Calculated properties

Calculations on a P-for-Ga substitution (P<sub>Ga</sub>) in luzonite Ga<sub>0.75</sub>Al<sub>0.25</sub>As (P-43m) (ordered phase of the alloy) with DD-RSH-CAM yield a minimum P–As interatomic distance in charge state -1 of 2.36 Å and a magnitude of the P displacement from its lattice site for defect charge -1 of 1.17 Å.